Computed values

Crystal  Space group  Case  Theory  Remark  Result  measured
tetragonal tungsten disilicide  -  (001) surface plane, 11.7 Å slab  optB88-vdW  doubtful: it includes the strain energy of another functional's geometry  surface energy 2.50 J/m2  -
rhombohedral bismuth(III) telluride  R-3m  -  PBEsol+D3(BJ)  -  computed smallest direct gap 0.234 eV  smallest direct gap 0.18 eV